DFT results

Calculations on an In atom (neighbours O at 2.12, 2.16, 2.17, 2.25, 2.38 and 2.39 Å; nearest metal Zn at 3.20 Å; 4.92 Å from the defect) at an O vacancy (charge +1; the missing O was bonded to 1 Ga and 3 Zn; nearest metals Zn at 1.8 Å, Zn at 1.9 Å, Zn at 2.6 Å, Ga at 3.0 Å and In at 3.4 Å) in amorphous InGaZnO$_{4}$ with HSE06 on r2SCAN geometries (remark: a learned potential made the glass; this form is never the stable one in HSE06) yield a site-projected s spin magnetisation (PAW sphere) of 0.002 electrons, an on-site p spin magnetisation within the PAW radius of 0.000 electrons and a net spin of d character in the atom's projector augmented-wave sphere of 0.000 electrons.